film of chromium(110) on BaO-terminated barium titanate (001) (cubic perovskite type)
functional: r2SCAN+rVV10
remark: the interface didn't stay intact; this method failed a lab check: a work of adhesion's change between two substrates
ideal work of separation: 0.98 J/m2
adhesion work (no more than twice the surface energy of the metal): 0.98 J/m2
contact angle (CA): 134 degrees

lanthanum copper oxysulfide (102) (P4/nmm)/aluminum arsenide (110) (F-43m) junction
functional: r2SCAN+rVV10
ideal work of separation: 1.17 J/m2
minimum interfacial distance: 1.80 Å
dipole potential step across the interface: -1.29 eV

magnesium oxide (100) (Fm-3m)/silver gallium telluride (101) (I-42d) junction
functional: r2SCAN+rVV10
ideal work of separation: 0.29 J/m2
minimum interfacial distance: 2.46 Å
dipole potential step across the interface: -0.48 eV

P4mm BaTiO3(110) on Pca21 Bi2MoO6(100)
functional: r2SCAN+rVV10
ideal work of separation: 1.93 J/m2
minimum interfacial distance: 1.96 Å
dipole potential step across the interface: -0.65 eV

yttrium antimonide (100) (Fm-3m)/zinc fluoride (100) (P42/mnm) junction
functional: r2SCAN+rVV10
remark: this method failed a lab check: work of separation
ideal work of separation: 1.03 J/m2

titanium aluminide (110) (P4/mmm)/PZT 50/50 (110) (I4mm) [perovskite (100)] junction
functional: r2SCAN+rVV10
remark: this method failed a lab check: work of separation
ideal work of separation: 2.08 J/m2

molybdenum diselenide (0001) (P63/mmc)/alumina(100) (C2/m) junction
functional: r2SCAN+rVV10
ideal work of separation: 0.40 J/m2
minimum interfacial distance: 3.20 Å
dipole potential step across the interface: -0.11 eV

calcium metaniobate (010) (Pbcn)/indium niobate (110) (P2/c) junction
functional: r2SCAN+rVV10
ideal work of separation: 1.25 J/m2
minimum interfacial distance: 1.97 Å
dipole potential step across the interface: -0.26 eV

yttrium monosilicide (010) (Cmcm)/gallium selenide (0001) (P-6m2) junction
functional: r2SCAN+rVV10
remark: this method failed a lab check: work of separation
ideal work of separation: 0.78 J/m2

zinc silicon arsenide (100) (I-42d)/gallium arsenide (100) (F-43m) junction, coincidence cell 2
functional: r2SCAN+rVV10
work of separation W_sep: 2.18 J/m2
minimum distance across the interface: 2.38 Å
potential energy step across the interfacial dipole layer: 0.53 eV

Pnma Sb2S3(101) on Pnma YCuS2(100)
functional: r2SCAN+rVV10
ideal work of separation: 0.38 J/m2
minimum interfacial distance: 2.44 Å
dipole potential step across the interface: -0.04 eV

yttrium antimonide (100) (Fm-3m)/germanium monosulfide (100) (Pnma) junction
functional: r2SCAN+rVV10
remark: this method failed a lab check: work of separation
ideal work of separation: 0.59 J/m2

film of tantalum(110) on Al-terminated Ti2AlC(0001) (211 MAX type)
functional: r2SCAN+rVV10
ideal work of separation: 4.16 J/m2
adhesion work (no more than twice the surface energy of the metal): 4.16 J/m2
contact angle (CA): 63 degrees
film–substrate separation: 2.27 Å

Fm-3m NiO(100) on Pnma CaZrO3(010)
functional: r2SCAN+rVV10
ideal work of separation: 1.86 J/m2
minimum interfacial distance: 2.05 Å
dipole potential step across the interface: -0.05 eV

BaAg5(10-10) (P6/mmm)/holmium monosulfide (100) (Fm-3m) junction
functional: r2SCAN+rVV10
ideal work of separation: 1.18 J/m2
minimum interfacial distance: 2.53 Å
Φ(BaAg5) − Φ(HoS): 1.73 eV

niobium diselenide (0001) (P63/mmc)/bismuth iridate (111) (Fd-3m) junction
functional: r2SCAN+rVV10
ideal work of separation: 0.86 J/m2
minimum interfacial distance: 2.58 Å
Φ(NbSe2) − Φ(Bi2Ir2O7): 1.93 eV